DFT results

DFT (PBEsol) run on (1 0 0) NaGa4 surface (I4/mmm), 6.3 Å thick (remark: doubtful) finished: density of states within about 0.2 eV of the Fermi level = 0.469 states/eV per atom
DFT (PBEsol) run on (0 1 0) FeNiB2 surface (P2_1/m), 6.0 Å thick (remark: doubtful) finished: density of states within about 0.2 eV of the Fermi level = 0.485 states/eV per atom
WC run on (1 1 1) Cu3Au-type PtNi3 surface, 8.4 Å thick finished: density of states within about 0.2 eV of the Fermi level = 1.734 states/eV per atom, spin polarisation near the Fermi level = -72.49 %, largest spin moment on one atom = 0.769 μB
DFT (PBEsol) run on (0 0 1) NiCoB2 surface (P2_1/m), 5.3 Å thick finished: density of states within about 0.2 eV of the Fermi level = 0.662 states/eV per atom
DFT (PBEsol) run on (1 1 1) fluorite-type PtAl2 surface, 6.8 Å thick finished: density of states within about 0.2 eV of the Fermi level = 0.444 states/eV per atom
r2SCAN+SOC run on RhPt (P4/mmm), (101) surface, 20.3 Å film finished: density of states within about 0.2 eV of the Fermi level = 1.669 states/eV per atom
rev-vdW-DF2 run on HfTaTe4 (P2/m), two-dimensional crystal, 4-layer-thick film finished: density of states within about 0.2 eV of the Fermi level = 0.510 states/eV per atom
DFT-LDA run on WMoVS6 (Cm), two-dimensional crystal, 1 layer thick finished: density of states within about 0.2 eV of the Fermi level = 0.411 states/eV per atom
DFT (PBEsol) run on In6Al, thin film exposing the (100) face, about 12 Å thick, with cadmium in place of the outermost indium (remark: doubtful) finished: density of states within about 0.2 eV of the Fermi level = 0.416 states/eV per atom
r2SCAN meta-GGA run on (1 0 0) NiPdGe2 surface (Pmn2_1), 5.3 Å thick finished: density of states within about 0.2 eV of the Fermi level = 0.401 states/eV per atom
DFT (PBEsol) run on ordered NiGe0.5Si0.5 (Pmm2) finished: density of states within about 0.2 eV of the Fermi level = 0.306 states/eV per atom, mean Fermi velocity = 5.878 10⁵ m/s, shear modulus (Hill average) = 44.81 GPa, Young's modulus (Hill average) = 123.6 GPa, Poisson's ratio (Hill average) = 0.379, longitudinal speed of sound in a polycrystal = 5.538 km/s
DFT (PBEsol) run on (11-20) Sn2GePb surface (P3m1), 6.7 Å thick finished: density of states within about 0.2 eV of the Fermi level = 0.550 states/eV per atom
LDA (VWN) run on LaTe3 (Cmcm) finished: density of states within about 0.2 eV of the Fermi level = 0.250 states/eV per atom
DFT (PBE) run on (1 0 0) Nb3V surface (Pmma), 6.4 Å thick finished: density of states within about 0.2 eV of the Fermi level = 1.675 states/eV per atom
WC run on (1 1 0) TiAu4 surface (I4/m), 4.6 Å thick finished: density of states within about 0.2 eV of the Fermi level = 0.861 states/eV per atom
DFT (PBE) run on TiNb2CN2 (Imm2), (010) surface, 4.3 Å film finished: density of states within about 0.2 eV of the Fermi level = 0.550 states/eV per atom